Within PET-MAD-S 1.6 (machine-learned potential), MgO₂ (magnesium dioxide) (Pnnm) is found to have a cell volume per atom of 10 A^3/atom.
Within vdW-DF3-opt1, TlSe-type InGaTe₂ is found to have a cell volume per atom of 29 A^3/atom.
Na₂Li₄AcScP₄ (C2/m) was studied in r2SCAN, where its cell volume per atom equals 18 A^3/atom.
the calcium zinc mercury arsenide Ca₄Zn₃HgAs₄ (P1) was studied in PBEsol, where its cell volume per atom equals 23 A^3/atom.